Simulation summary

crystal, system, method, peak retarding force on the leaving fragment [eV/Å], height gained by the departing fragment at the maximum pull-back force [Å]
"fluorinated monoclinic HfO2(-111), with 18.3 F per nm², then modified (O replaced by 2 F: 2.3 per nm²)", "recoil ejection of HfF from the surface, kick along the outward normal to the group HfF as a whole, which has 4 Hf-F and 1 Hf-O bonds to the surface and whose Hf lies 2.01 Å below the highest atom, 1.31 nm² cell at 0 K, one trajectory after a recoil of 11.92 eV, the departing fragment being the kicked atoms with any ligands that hung on them, less any that have broken away", r2SCAN molecular dynamics, 7.86, 0.92
pristine Al(111) after an uptake of 7.3 O atoms nm⁻², "recoil ejection of AlO from the surface, AlO kicked as a unit along the outward surface normal, shared ligands included, 8 Al-Al, 1 Al-O and 2 O-Al surface bonds, Al 0.70 Å below the topmost atom, 0.83 nm² supercell, T = 0 K, one 11.66 eV recoil trajectory, fragment taken as the kicked atoms with whatever ligands clung to them, less any lost", r2SCAN molecular dynamics, 3.63, 1.43